Calculated properties

RaZn2O3 (radium zinc oxide) [I4/mmm] / r2SCAN / electron occupation of the 3d subshell per zinc atom: 9.9 / band center ε_3d − E_VBM of occupied Zn states: -5.33 eV / electron occupation of the 2p subshell per oxygen atom: 5.4 / band center ε_2p − E_VBM of occupied O states: -2.76 eV
La2CBr2 [R-3m] / r2SCAN+rVV10 / E_above_hull: 155 meV per atom / cohesive energy: 5.22 eV/atom / density ρ: 5.31 g/cm³